DFT (r2SCAN) gives an Fe atom inserted into amorphous Si<sub>3</sub>N<sub>4</sub> (charge 0 e, most stable site in each amorphous cell, cell-averaged) (remark: this method missed its lab check; a learned potential made the glass; the guest binds to a flaw of the glass in some cells; charge or spin leaves the guest in some cells; an electronic state is unsure) a NN distance around Fe of 2.00 Å.